Compound  System  Functional  Remark  net Si atom uptake per ALD cycle at 400 °C [atoms/nm²]  net Zr atom uptake per ALD cycle at 400 °C [atoms/nm²]
thermal ALD of ZrSi2 on Si-terminated ZrSi2(021) (axes c < a < b) from ZrCpCl3, then Si3H8  doses: 10 Pa for 2 s then 100 Pa for 10 s, with 5 s purges  a mean-field microkinetic model on RPBE//rev-vdW-DF2 (worse than guessing on published processes)  this model missed its lab check; the model has no sink for the precursor's carbon, so any that stays limits growth; no growth of ZrSi2; that may be false, as this functional puts deposition too far uphill  0.00  0.00